Computed values

PET-MAD corrected by r2SCAN, by classical dynamics at 300 K predicts that monoclinic KNa<sub>3</sub>GeNb<sub>2</sub>TeO<sub>12</sub> (C2/m) (temperature: 1200) has a linear thermal expansion coefficient at room temperature from molecular dynamics with a DFT-corrected potential of 9.2 ppm/°C.
PET-MAD corrected by r2SCAN, by classical dynamics at 300 K predicts that rhombohedral BaMg(CO<sub>3</sub>)<sub>2</sub> (R-3m) (temperature: 1620) has a linear thermal expansion coefficient at room temperature from molecular dynamics with a DFT-corrected potential of 16.0 ppm/°C.
PET-MAD corrected by r2SCAN, by classical dynamics at 300 K gives Zr16N17 (P-3m1) (temperature: 1600) a linear thermal expansion coefficient at room temperature from molecular dynamics with a DFT-corrected potential of 8.3 ppm/°C.